First-principles data

## RhSn2 [Cmce], r2SCAN structure, axes b < c < a
r2SCAN + Boltzmann transport with a constant mean free path results
remark: not checked against measurements
transverse orbital magnetoresistance Δρ/ρ at Bλ = 100 T nm (averaged over three axes): 4.0 %
transverse orbital magnetoresistance Δρ/ρ at Bλ = 1000 T nm (averaged over three axes): 110 %
ordinary (orbital) longitudinal magnetoresistance averaged over three axes at a field–mean-free-path product of 100 T nm: 2.1 %
ordinary (orbital) longitudinal magnetoresistance averaged over three axes at a field–mean-free-path product of 1000 T nm: 28 %